Computed values

crystal, space group, theory, result
Al1 Cu1 Mg2 S4, #121, DFT-r2SCAN, density 2.712 g/cc; average nearest-neighbor distance 2.319 angstrom; a 5.476 angstrom; c-axis length 10.92 angstrom; average bond length from Mg to its 4 closest atoms 2.432 angstrom
I6 K1 Rb3 Tl2, #5, DFT-r2SCAN, density 4.289 g/cc; average nearest-neighbor distance 3.560 angstrom; a 8.856 angstrom; b 15.35 angstrom; c-axis length 8.851 angstrom; β (conventional cell) 109.4 degrees
KZn4P2As, P4/mmm, DFT-HSE06, density 4.275 g/cc; average nearest-neighbor distance 2.591 angstrom; a 4.092 angstrom; c-axis length 10.15 angstrom; mean distance between the potassium site and the 20 closest atoms 3.841 angstrom
Se5 Te3 W4, #156, r2SCAN+rVV10, density 9.338 g/cc; average nearest-neighbor distance 2.598 angstrom; a 3.384 angstrom; c-axis length 27.13 angstrom; mean distance between the tungsten site and the 6 closest atoms 2.605 angstrom
Al2GaPO7, Cm, DFT-r2SCAN, density 3.860 g/cc; average nearest-neighbor distance 1.684 angstrom; a 6.336 angstrom; b 7.687 angstrom; c-axis length 5.020 angstrom; β (conventional cell) 110.2 degrees
GaSc2In2N5, C2/m, DFT-r2SCAN, density 6.581 g/cc; average nearest-neighbor distance 2.212 angstrom; a 10.65 angstrom; b 3.207 angstrom; c-axis length 7.805 angstrom; β (conventional cell) 119.6 degrees
Al1 Ga1 In1 Sb3, #9, DFT-r2SCAN, density 5.147 g/cc; average nearest-neighbor distance 2.687 angstrom; a 7.694 angstrom; b 13.34 angstrom; c-axis length 7.693 angstrom; β (conventional cell) 109.5 degrees
Al1 Au1 Ta2, #35, DFT-r2SCAN, density 14.29 g/cc; average nearest-neighbor distance 2.773 angstrom; a 3.850 angstrom; b 4.208 angstrom; c-axis length 8.403 angstrom; mean distance between the aluminum site and the 12 closest atoms 2.834 angstrom
Al1 Ga1 N5 Sb3, #160, DFT-r2SCAN, density 5.906 g/cc; average nearest-neighbor distance 2.036 angstrom; a 3.220 angstrom; c-axis length 49.97 angstrom; mean distance between the antimony site and the 4 closest atoms 2.303 angstrom
Hf1 O4 Zn2, #65, DFT-HSE06, density 7.408 g/cc; average nearest-neighbor distance 1.972 angstrom; a 5.756 angstrom; b 8.999 angstrom; c-axis length 3.231 angstrom; mean distance between the hafnium site and the 6 closest atoms 2.103 angstrom
Cs1 Mg4 P3, #123, DFT-PBEsol, density 2.726 g/cc; average nearest-neighbor distance 2.711 angstrom; a 4.352 angstrom; c-axis length 10.39 angstrom; mean distance between the magnesium site and the 9 closest atoms 2.892 angstrom
Nb1 Pd2 Pt1, #123, DFT-r2SCAN, density 13.45 g/cc; average nearest-neighbor distance 2.768 angstrom; a 3.914 angstrom; c-axis length 4.036 angstrom; mean distance between the niobium site and the 12 closest atoms 2.797 angstrom
H2 I4 Li1 Rb1, #23, DFT-r2SCAN, density 3.590 g/cc; average nearest-neighbor distance 2.266 angstrom; a 6.746 angstrom; b 8.758 angstrom; c-axis length 9.427 angstrom; mean distance between the lithium site and the 4 closest atoms 2.820 angstrom
Mg4 Sn1 Te5, #71, DFT-r2SCAN, density 5.124 g/cc; average nearest-neighbor distance 2.983 angstrom; a 4.256 angstrom; b 6.086 angstrom; c-axis length 21.37 angstrom; mean distance between the magnesium site and the 6 closest atoms 3.006 angstrom
Ag1 Au2 Cl1 Se3 Te1, #8, DFT-r2SCAN, density 6.850 g/cc; average nearest-neighbor distance 2.512 angstrom; a 9.426 angstrom; b 8.166 angstrom; c-axis length 5.724 angstrom; β (conventional cell) 97.13 degrees
Cr3Co4Zn, R-3m, DFT-r2SCAN, density 8.414 g/cc; average nearest-neighbor distance 2.416 angstrom; a 3.987 angstrom; c-axis length 19.65 angstrom; mean distance between the Cr site and its first-shell neighbors 2.567 angstrom
Al2 Ga1 In3 Sb6, #12, DFT-PBEsol, density 6.570 g/cc; average nearest-neighbor distance 2.881 angstrom; a 7.049 angstrom; b 12.17 angstrom; c-axis length 7.440 angstrom; β (conventional cell) 108.3 degrees
Mo2Ru3Al, Cmmm, DFT-r2SCAN, density 10.19 g/cc; average nearest-neighbor distance 2.578 angstrom; a 4.289 angstrom; b 13.31 angstrom; c-axis length 2.981 angstrom; mean distance between the molybdenum site and the 14 closest atoms 2.832 angstrom
molybdenum monoarsenide (MoAs), #187, DFT-r2SCAN, density 8.766 g/cc; average nearest-neighbor distance 2.552 angstrom; a 3.353 angstrom; c-axis length 3.325 angstrom; mean distance between the arsenic site and the 6 closest atoms 2.552 angstrom
In2 La5 Lu1 N2, #139, DFT-r2SCAN, density 7.192 g/cc; average nearest-neighbor distance 2.694 angstrom; a 7.249 angstrom; c-axis length 9.904 angstrom; mean distance between the lutetium site and the 2 closest atoms 2.291 angstrom
Ca1 Cu2 Ga2 La1, #164, DFT-r2SCAN, density 5.726 g/cc; average nearest-neighbor distance 2.720 angstrom; a 4.307 angstrom; c-axis length 8.044 angstrom; mean distance between the lanthanum site and the 12 closest atoms 3.242 angstrom
Al2 N6 Sc3 Y1, #164, DFT-r2SCAN, density 4.610 g/cc; average nearest-neighbor distance 2.191 angstrom; a 3.137 angstrom; c-axis length 15.29 angstrom; mean distance between the yttrium site and the 6 closest atoms 2.341 angstrom
Cr1 Fe1 V2, #225, DFT-r2SCAN, density 7.407 g/cc; average nearest-neighbor distance 2.481 angstrom; a 5.729 angstrom; mean distance between the vanadium site and the 8 closest atoms 2.481 angstrom
In2Sc2Zr, I4/mmm, DFT-r2SCAN, density 5.814 g/cc; average nearest-neighbor distance 3.194 angstrom; a 3.199 angstrom; c-axis length 22.93 angstrom; mean distance between the indium site and the 12 closest atoms 3.221 angstrom